1. Au5Ta(10-10) surface [No. 189], 8.5 Å slab: optB88-vdW vacuum work function 5.23 eV